crystal & space group & system & theory & remark & result \\
\hline
OsSi & #221 & substrate-free layer, 3.09 nm thick, parallel to the (100) plane, conduction along [010] at 300 K, decomposed by atomic-sphere projection, 21 layers of atoms, each face ending in silicon & r2SCAN & magnetic here, unlike the bulk, perhaps spuriously; functionals differ widely on its moments; another spin state competes & ballistic conductance projected onto layer 1 from the top (Si), normalised to the total 7.4 %; ballistic conductance projected onto layer 2 from the top (Os), normalised to the total 11.2 %; ballistic conductance projected onto layer 3 from the top (Si), normalised to the total 2.0 %; ballistic conductance projected onto layer 4 from the top (Os), normalised to the total 7.4 %; ballistic conductance projected onto layer 5 from the top (Si), normalised to the total 2.1 %; ballistic conductance projected onto layer 6 from the top (Os), normalised to the total 5.7 % \\
HfSi2 & Cmcm & free-standing 0.47 nm thick (110) film, 8 atomic layers, both faces Si-terminated and cut 0.38 Å above the next Si layer, 300 K, current along [001], by projection on atomic spheres & r2SCAN & - & ballistic conductance projected onto layer 1 from the top (Si), normalised to the total 8.2 %; ballistic conductance projected onto layer 2 from the top (Si), normalised to the total 7.7 %; ballistic conductance projected onto layer 3 from the top (Si), normalised to the total 9.5 %; ballistic conductance projected onto layer 4 from the top (Hf), normalised to the total 24.6 % \\
TiN & #225 & substrate-free layer, 5.08 nm thick, parallel to the (100) plane, 24 atomic layers thick, [011] transport at 300 K, states projected onto atom-centered spheres & r2SCAN & - & layer-resolved ballistic conductance fraction (layer 7 from the top, mixed Ti–N plane) 4.2 %; layer-resolved ballistic conductance fraction (layer 8 from the top, mixed Ti–N plane) 4.2 %; layer-resolved ballistic conductance fraction (layer 9 from the top, mixed Ti–N plane) 4.2 %; layer-resolved ballistic conductance fraction (layer 10 from the top, mixed Ti–N plane) 4.3 %; layer-resolved ballistic conductance fraction (layer 11 from the top, mixed Ti–N plane) 4.1 %; layer-resolved ballistic conductance fraction (layer 12 from the top, mixed Ti–N plane) 4.2 % \\
Ti & #194 & substrate-free layer, 3.01 nm thick, parallel to the (0001) plane, 13 atomic layers thick, [11-20] transport at 300 K, states projected onto atom-centered spheres & r2SCAN & magnetic here, unlike the bulk, perhaps spuriously; functionals differ widely on its moments & layer-resolved ballistic conductance fraction (layer 13 from the top) 7.4 % \\
ZrSi2 & #63 & substrate-free layer, 3.22 nm thick, parallel to the (010) plane, 21-atomic-layer slab, Si-terminated on both sides, unrelaxed spacing of 2.14 Å to the subsurface Zr layer, T = 300 K, transport along [001], projected onto atomic spheres & r2SCAN & - & ballistic conductance projected onto layer 1 from the top (Si), normalised to the total 12.2 %; ballistic conductance projected onto layer 2 from the top (Zr), normalised to the total 10.9 %; ballistic conductance projected onto layer 3 from the top (Si), normalised to the total 1.7 %; ballistic conductance projected onto layer 4 from the top (Si), normalised to the total 1.3 %; ballistic conductance projected onto layer 5 from the top (Zr), normalised to the total 5.9 %; ballistic conductance projected onto layer 6 from the top (Si), normalised to the total 2.1 % \\